Cu substituting for Al at the Σ9 (221)[1-10] symmetric tilt grain boundary in CsCl-type NiAl (one solute atom per 0.74 nm²) was studied in r²SCAN (remark: not checked against measurements), where its ΔE_seg for the lowest-energy segregation site, bulk NiAl substitutional reference (negative = attractive) equals -0.12 eV.
P substituting for Al at the NiAl(110)/Ta-terminated WC-type TaN(0001) coincidence interface (substituting for Al 1.3 Å from the interface plane, one solute atom per 1.51 nm², matched at 13:20 surface cells, rotated by 16.1°, TaN strained by 1.5% and -0.6%) was studied in r²SCAN (remark: not checked against measurements; an idealized interface, with no sites tried inside the TaN), where its E_seg vs. substitutional solute in bulk NiAl (E_seg < 0: segregation favored) equals -0.82 eV.